Computed values

vanadium aluminum carbide (V$_2$AlC) (P6$_3$/mmc), interstitial Cl atom (Cl$_{\mathrm{i}}$), energetically preferred site, Cl with 3 Al and 2 V neighbors, referenced to Cl$_2$ gas / r2SCAN (remark: not checked against measurements) / solution energy (without zero-point energy): 3.23 eV / solution energy (with zero-point energy): 3.27 eV
an extra Ag atom in organosilicate glass (SiCOH) with CH2 as a quarter of its bridges, charge +1, Fermi level at mid-gap, mean over cells' lowest sites / HSE06 on r²SCAN geometries (remark: not checked against measurements; the glass is a bond-switching model) / solution energy (against a free Ag atom): -0.42 eV
Mo3Si (Pm-3n), Al on Si's site, rich limits set by the pure elements or spontaneous vacancies, ignoring other compounds / RPBE on r²SCAN geometries (remark: not checked against measurements) / solution energy (Mo-rich, Al from bulk Al): -0.99 eV / solution energy (Si-rich, Al from bulk Al): 0.24 eV
TaN (P-62m), Pd on Ta's site, the lowest of the inequivalent sites, rich limits set by the pure elements or spontaneous vacancies, ignoring other compounds / PBEsol on r²SCAN geometries (remark: not checked against measurements; may not be converged with the cell's size) / solution energy (Ta-rich, Pd from bulk Pd): 3.63 eV / solution energy (N-rich, Pd from bulk Pd): 0.94 eV